Crystal & Space group & Theory & Result \\
\hline
PuHICl & R3m & r2SCAN+rVV10 shifted to the HSE06 gap & refractive index at long wavelengths 2.07; electronic permittivity 4.28; refractive index at 589 nm 2.13; birefringence at long wavelengths 0.079; birefringence at 589 nm 0.107; Abbe number 20 \\
La$_2$Pd$_6$Ge & R-3m & r2SCAN & interband ε2 (0.5 eV) 65; interband ε2 (0.75 eV) 26; interband ε2 (1 eV) 21; interband ε2 (1.25 eV) 15; interband ε2 (1.5 eV) 14; interband ε2 (2 eV) 17 \\
SrSc2S3 & P-3m1 & r2SCAN & colour CIELAB (L*) 69; colour CIELAB (a*) 15; colour CIELAB (b*) 61; colour CIELAB (C*) 63 \\
HfMoO$_4$ & I4$_1$/amd & r2SCAN+U & bulk over shear modulus 1.91; longitudinal sound speed 7.25 km/s; transverse sound speed 4.02 km/s; mean sound speed 4.48 km/s; Debye temperature 610 K; minimum lattice thermal conductivity 1.8 W/(m K) \\
Mg$_4$Rh & Pbam & r2SCAN & field gradient Vzz (Rh) -2.54 ×10²¹ V/m²; field gradient's asymmetry (Rh) 0.13 \\
Rb$_2$PbGeO$_4$ & Pmmn & r2SCAN & nearest neighbours (Ge–O) 1.75 Å; nearest neighbours (Pb–O) 2.18 Å; nearest neighbours (Rb–O) 2.89 Å \\
YRhP & P2$_1$3 & r2SCAN & mean Bader basin volume (Y) 15.6 Å³; mean Bader basin volume (Rh) 22.4 Å³; mean Bader basin volume (P) 19.0 Å³ \\
K$_2$TiPoS$_2$ & Cmcm & r2SCAN+rVV10 & hole mass (along b) 0.33 m_e; hole mass (along c) 0.83 m_e; hole mass (along a) 4.5 m_e \\